DFT results

| crystal | symmetry | case | method | remark | result | experiment |
|---|---|---|---|---|---|---|
| triclinic C9H12N2O3 | P-1, triclinic | - | r²SCAN+rVV10 | - | formation energy from the elements -0.33 eV/atom | - |
| SiAsSe | Pnna | - | DFT-r2SCAN | - | r2SCAN Eg w/o SOC 2.32 eV | - |
| tetragonal HfRh4Zn2Sn | P4/mmm, tetragonal | - | DFT-r2SCAN | - | Vzz(Hf) 1.98 ×10²¹ V/m²; quadrupole asymmetry parameter for hafnium 0.00; magnitude of e²qQ/h at the Hf site 162 MHz; highest pure quadrupole resonance frequency of hafnium 34.6 MHz; Vzz(Rh) -3.60 ×10²¹ V/m²; quadrupole asymmetry parameter for rhodium 0.00 | - |
| cubic Tl6VBr8 | Fm-3m, cubic | - | r²SCAN+U+rVV10 | - | formation energy from the elements -0.95 eV/atom | - |
| tetragonal HfTa4Fe5 | P4/mmm, tetragonal | - | DFT-r2SCAN | - | bulk modulus B 195 GPa | - |
| PuB6 | Pm-3m | - | DFT-r2SCAN | - | theoretical density 7.37 g/cm^3 | density = 7.31 g/cm³ (X-ray) |
| Dion–Jacobson CsNdTa2O7 | P4/mmm, tetragonal | - | DFT-r2SCAN | - | O 2p PDOS per atom integrated over occupied states 4.9; barycentre of the filled part of the O 2p band referenced to the valence band edge Ev -2.44 eV | - |
| orthorhombic BaMgInAl2 | Imm2, orthorhombic | - | DFT-r2SCAN | - | magnitude of e²qQ/h at the Mg site 5.85 MHz; highest pure quadrupole resonance frequency of magnesium 1.72 MHz; Vzz(In) 3.38 ×10²¹ V/m²; quadrupole asymmetry parameter for indium 0.49; magnitude of e²qQ/h at the In site 63.0 MHz; highest pure quadrupole resonance frequency of indium 10.3 MHz | - |
| rhombohedral Ba6RuAu | R-3, rhombohedral | - | DFT-r2SCAN | metallic, and in good metals electrons carry most of the heat | B/G 1.73; longitudinal wave velocity 2.19 km/s; transverse elastic wave velocity vt 1.25 km/s; vm 1.39 km/s; Debye characteristic temperature 113 K; κ_min 0.19 W m⁻¹ K⁻¹ | - |
| tetragonal LiBa2Ag3Sb4 | P-4m2, tetragonal | - | r²SCAN+rVV10 | - | Ag–Sb nearest-neighbor distance 2.73 Å; Li–Sb nearest-neighbor distance 2.84 Å; Ba–Sb nearest-neighbor distance 3.62 Å | - |
| monoclinic Tl2TcI4Br2 | C2/m, monoclinic | - | r²SCAN+rVV10 | - | electron band mass 1.30 mₑ | - |
| Sr2Ir4ZnGa3 | P-4m2 | - | DFT-r2SCAN | - | bulk modulus B 123 GPa | - |
| TbNiAl4 | Cmcm | - | DFT-r2SCAN | - | Bader volume averaged over Tb sites 17.5 Å^3; Bader volume averaged over Ni sites 27.6 Å^3; Bader volume averaged over Al sites 14.3 Å^3 | - |
| TiCoGa2 | Cmcm | - | DFT-r2SCAN | - | formation energy from the elements -0.37 eV/atom | - |
| orthorhombic AgAu5 | Cmmm, orthorhombic | - | DFT-r2SCAN | - | reflectance at 450 nm 41 %; reflectance at 550 nm 65 %; reflectance at 633 nm 93 %; reflectance at 650 nm 94 % | - |
| tetragonal La5SnSe4 | I4/m, tetragonal | - | r²SCAN+rVV10 | - | Fermi-level density of states 0.47 per eV per atom | - |
| orthorhombic MnPS | Pmn21, orthorhombic | - | DFT-r2SCAN | With all its spins parallel, the crystal lies 3.5 meV per spin above this order in r2SCAN, which is far less than in the model. So its spins don't follow the model, and none of these values can be relied on | average spin moment per Mn atom including induced moments 3.75 μB | - |
| triclinic CuAuSn3 | P-1, triclinic | - | DFT-r2SCAN | - | free-carrier plasma frequency 6.73 eV; rms Fermi velocity ⟨v_F²⟩^(1/2) 9.54 ×10⁵ m/s; λ × ρ0 10.9 ×10⁻¹⁶ Ω m²; ωp,min 5.95 eV; largest principal plasma frequency 7.19 eV; ρλ product along the best axis 9.80 ×10⁻¹⁶ Ω m² | - |
| Sc3SiC | Pm-3m | - | DFT-r2SCAN | - | Sc 3d PDOS per atom integrated over occupied states 1.8; mean energy of the filled scandium 3d states measured from the Fermi level -2.60 eV; Si 3p PDOS per atom integrated over occupied states 3.4; mean energy of the filled silicon 3p states measured from the Fermi level -2.71 eV; C 2p PDOS per atom integrated over occupied states 3.5; mean energy of the filled carbon 2p states measured from the Fermi level -3.06 eV | - |
| tetragonal LaNi2Ge2 | P4/nmm, tetragonal | - | DFT-r2SCAN | - | Bader volume averaged over La sites 20.4 Å^3; Bader volume averaged over Ni sites 14.6 Å^3; Bader volume averaged over Ge sites 17.9 Å^3 | - |
| triclinic AgH2Cl4 | P-1, triclinic | - | r²SCAN+rVV10 | - | average spin moment per Ag atom including induced moments 1 μB | - |
| cubic V2MnRu | Fm-3m, cubic | Mössbauer hyperfine parameters of 99Ru | DFT-r2SCAN | - | δ(Ru) relative to metallic Ru 0.23 mm/s; signed quadrupole coupling constant (QCC) of Ru 0.00 mm/s | - |
| orthorhombic Sc5Pd4Si6 | Immm, orthorhombic | - | DFT-r2SCAN | - | reflectance at 450 nm 49 %; reflectance at 550 nm 50 %; reflectance at 633 nm 49 %; reflectance at 650 nm 49 % | - |
| Ta3Ru | Cmcm | - | DFT-r2SCAN | - | L* value 84; CIELAB a* 0.00; b* value 3; C* (CIELAB color) 3 | - |
| monoclinic Tl2UPu2Se6 | C2/m, monoclinic | - | r²SCAN+rVV10 shifted to the HSE06 gap | - | refractive index extrapolated to infinite wavelength 2.60; high-frequency dielectric constant 6.78; n at 589 nm 3.30; birefringence in the long-wavelength limit 0.295; 589 nm birefringence 1.041; lowest photon energy with direct absorption coefficient α_dir ≥ 1 μm⁻¹ 1.98 eV | - |
| CuPtCl5 | C2/c | - | r²SCAN+U+rVV10 | - | Cu 3d PDOS per atom integrated over occupied states 9.7; mean energy of the filled copper 3d states measured from the Fermi level -1.71 eV; Pt 5d PDOS per atom integrated over occupied states 8.1; mean energy of the filled platinum 5d states measured from the Fermi level -4.11 eV; Cl 3p PDOS per atom integrated over occupied states 5.3; mean energy of the filled chlorine 3p states measured from the Fermi level -3.11 eV | - |
| tetragonal Cs5AuPoO2 | P4/mmm, tetragonal | - | r²SCAN+rVV10 shifted to the HSE06 gap | - | refractive index extrapolated to infinite wavelength 1.94; high-frequency dielectric constant 3.76; n at 589 nm 2.04; birefringence in the long-wavelength limit 0.103; 589 nm birefringence 0.152; lowest photon energy with direct absorption coefficient α_dir ≥ 1 μm⁻¹ 2.64 eV | - |
| monoclinic YAgSeS | P21, monoclinic | - | r²SCAN shifted to the HSE06 gap | - | 589 nm index of refraction with vibration direction approximately normal to (100) 2.86; refractive index (589 nm, 8° from c) 2.94; refractive index nb at 589 nm 2.94 | - |
| CaV2O6·4H2O | P-1 | - | r²SCAN shifted to the HSE06 gap | - | refractive index at 589 nm in a direction 4° from the a axis 1.78; refractive index (589 nm, 54° from c) 1.84; refractive index (589 nm, 40° from c) 1.92 | - |
| triclinic C7H6N6O2 | P-1, triclinic | - | r²SCAN+rVV10 | - | elastic shear modulus 5.9 GPa; Young modulus 16.0 GPa; ν 0.35; theoretical density 1.65 g/cm^3; K 15.5 GPa; elastic anisotropy index Aᵁ 4.8 | - |
| orthorhombic NdP3O9 | C2221, orthorhombic | - | DFT-HSE06 | 4f levels left out | calculated minimum direct energy gap 7.50 eV | - |
| Sr2IrO5 | Pnma | - | DFT-r2SCAN | - | total magnetic moment per atom 0.00 μB per atom | - |